{"compound": "trigonal CoCu₂In₂", "space_group": "#156", "system": "at 16 GPa", "method": "MACE-MPA-0 (machine-learned potential)", "remark": "without LO-TO splitting", "maximum zone-center phonon frequency (no LO-TO splitting) [cm⁻¹]": 254}
{"compound": "trigonal CsScCdI₆", "space_group": "#149", "method": "DFT-PBEsol", "remark": "without LO-TO splitting", "maximum zone-center phonon frequency (no LO-TO splitting) [cm⁻¹]": 219}
{"compound": "hexagonal HgScAu₂Si₂", "space_group": "#187", "system": "+1.5% biaxial strain in the (0001) plane", "method": "DFT-PBEsol", "remark": "without LO-TO splitting", "maximum zone-center phonon frequency (no LO-TO splitting) [cm⁻¹]": 314}
{"compound": "trigonal PdAuPtSn₂", "space_group": "#156", "method": "PET-OMat-S (machine-learned potential)", "remark": "without LO-TO splitting", "maximum zone-center phonon frequency (no LO-TO splitting) [cm⁻¹]": 180}
{"compound": "tetragonal AgHg₂InS₄", "space_group": "#121", "system": "+2% uniaxial strain along [001]", "method": "DFT (LDA)", "remark": "without LO-TO splitting", "maximum zone-center phonon frequency (no LO-TO splitting) [cm⁻¹]": 314}
{"compound": "trigonal YScAlN₃", "space_group": "#156", "method": "PET-OMat-S (machine-learned potential)", "remark": "without LO-TO splitting", "maximum zone-center phonon frequency (no LO-TO splitting) [cm⁻¹]": 649}
{"compound": "Y2Cl2I3Br", "space_group": "P1", "method": "HSE06+D3(BJ)", "remark": "without LO-TO splitting", "maximum zone-center phonon frequency (no LO-TO splitting) [cm⁻¹]": 261}
{"compound": "CuPb2As3", "space_group": "Cc", "system": "-1.5% biaxial strain in the (010) plane", "method": "PET-MAD-S 1.6 (machine-learned potential)", "remark": "without LO-TO splitting", "maximum zone-center phonon frequency (no LO-TO splitting) [cm⁻¹]": 248}
{"compound": "Mg2Cd4TeSSe4", "space_group": "C2/m", "system": "-2.25% biaxial strain in the (001) plane, other dimensions held", "method": "N12", "remark": "without LO-TO splitting", "maximum zone-center phonon frequency (no LO-TO splitting) [cm⁻¹]": 250}
{"compound": "GaAlAsSb", "space_group": "Pmc21", "method": "PET-MAD-S 1.6+D3(BJ) (machine-learned potential)", "remark": "without LO-TO splitting", "maximum zone-center phonon frequency (no LO-TO splitting) [cm⁻¹]": 362}
{"compound": "LiMoOsAl", "space_group": "F-43m", "system": "+2.4% biaxial strain in the (001) plane", "method": "DFT (LDA)", "remark": "without LO-TO splitting", "maximum zone-center phonon frequency (no LO-TO splitting) [cm⁻¹]": 489}
{"compound": "tetragonal PtNi₄Al₅", "space_group": "#123", "method": "DFT-PBEsol", "remark": "without LO-TO splitting", "maximum zone-center phonon frequency (no LO-TO splitting) [cm⁻¹]": 372}
{"compound": "monoclinic Cu₂HgSnSe₃Te", "space_group": "#8", "system": "-1.5% biaxial strain in the (010) plane, other dimensions held", "method": "DFT-r2SCAN", "remark": "without LO-TO splitting", "maximum zone-center phonon frequency (no LO-TO splitting) [cm⁻¹]": 231}
{"compound": "Na2ScInBr6", "space_group": "R3", "method": "DFT-r2SCAN", "remark": "without LO-TO splitting", "maximum zone-center phonon frequency (no LO-TO splitting) [cm⁻¹]": 231}
{"compound": "monoclinic ordered BeCd₀.₅Zn₀.₅SeS", "space_group": "#5", "method": "DFT-PBEsol", "remark": "without LO-TO splitting", "maximum zone-center phonon frequency (no LO-TO splitting) [cm⁻¹]": 531}
{"compound": "cubic perovskite CsCdCl₃", "system": "+1.5% biaxial strain in the (001) plane", "method": "DFT-PBEsol", "remark": "without LO-TO splitting", "maximum zone-center phonon frequency (no LO-TO splitting) [cm⁻¹]": 247}
{"compound": "tetragonal NaAgGa₂Te₄", "space_group": "#82", "system": "-2.25% biaxial strain in the (001) plane, other dimensions held", "method": "PET-OMat-S (machine-learned potential)", "remark": "without LO-TO splitting", "maximum zone-center phonon frequency (no LO-TO splitting) [cm⁻¹]": 206}
{"compound": "rock-salt SnTe", "space_group": "Fm-3m", "system": "-2.25% uniaxial strain along [001], other dimensions held", "method": "DFT-PBEsol", "remark": "without LO-TO splitting", "maximum zone-center phonon frequency (no LO-TO splitting) [cm⁻¹]": 58, "experiment": "unstrained SnTe (rock salt, Fm-3m): zone-centre TO phonon 3.2 meV (4 K)"}
{"compound": "trigonal MgMoTeO₆", "space_group": "#149", "method": "DFT-r2SCAN", "remark": "without LO-TO splitting", "maximum zone-center phonon frequency (no LO-TO splitting) [cm⁻¹]": 714}
{"compound": "tetragonal ordered CaSnSb₀.₅P₀.₅", "space_group": "#99", "method": "PET-MAD-S 1.6 (machine-learned potential)", "remark": "without LO-TO splitting", "maximum zone-center phonon frequency (no LO-TO splitting) [cm⁻¹]": 334}
{"compound": "rhombohedral InGa₅BAs₇", "space_group": "#160", "method": "DFT-PBEsol", "remark": "without LO-TO splitting", "maximum zone-center phonon frequency (no LO-TO splitting) [cm⁻¹]": 620}
{"compound": "hexagonal ZrAl₂", "space_group": "#191", "system": "-4.5% uniaxial strain along [1-100], other dimensions held", "method": "DFT-HSE06", "remark": "without LO-TO splitting", "maximum zone-center phonon frequency (no LO-TO splitting) [cm⁻¹]": 465}
{"compound": "GeSi5C6", "space_group": "R3", "method": "DFT-PBEsol", "remark": "without LO-TO splitting", "maximum zone-center phonon frequency (no LO-TO splitting) [cm⁻¹]": 834}
{"compound": "monoclinic Li₃AgSn₂O₆", "space_group": "#4", "method": "SevenNet-0 (machine-learned potential)", "remark": "without LO-TO splitting", "maximum zone-center phonon frequency (no LO-TO splitting) [cm⁻¹]": 644}
{"compound": "cubic CuSnBi", "space_group": "#216", "system": "at 4.5 GPa", "method": "DFT-r2SCAN", "remark": "without LO-TO splitting", "maximum zone-center phonon frequency (no LO-TO splitting) [cm⁻¹]": 124}
{"compound": "tetragonal CaTi₂Pt₃", "space_group": "#123", "method": "SevenNet-0 (machine-learned potential)", "remark": "doubtful: it relaxed to a cell whose proportions differ from the given one's by over 8%; without LO-TO splitting", "maximum zone-center phonon frequency (no LO-TO splitting) [cm⁻¹]": 202}
{"compound": "tetragonal La₂NiP₂", "space_group": "#139", "system": "+3% biaxial strain in the (100) plane", "method": "DFT-HSE06", "remark": "without LO-TO splitting", "maximum zone-center phonon frequency (no LO-TO splitting) [cm⁻¹]": 358}
{"compound": "hexagonal ZrPt₆Si₄", "space_group": "#187", "method": "DFT-PBEsol", "remark": "without LO-TO splitting", "maximum zone-center phonon frequency (no LO-TO splitting) [cm⁻¹]": 452}
{"compound": "Ba2Bi2O2S3", "space_group": "C2/m", "system": "-2.25% biaxial strain in the (100) plane, other dimensions held", "method": "DFT-PBEsol", "remark": "without LO-TO splitting", "maximum zone-center phonon frequency (no LO-TO splitting) [cm⁻¹]": 551}
{"compound": "orthorhombic MgNaN", "space_group": "#40", "method": "PET-MAD-S 1.6 (machine-learned potential)", "remark": "without LO-TO splitting", "maximum zone-center phonon frequency (no LO-TO splitting) [cm⁻¹]": 634}
{"compound": "trigonal TiTa₂CN₂", "space_group": "#164", "method": "DFT-HSE06", "remark": "without LO-TO splitting", "maximum zone-center phonon frequency (no LO-TO splitting) [cm⁻¹]": 704}
{"compound": "hexagonal GaBNAs", "space_group": "#187", "method": "r2SCAN+D3(BJ)", "remark": "without LO-TO splitting", "maximum zone-center phonon frequency (no LO-TO splitting) [cm⁻¹]": 940}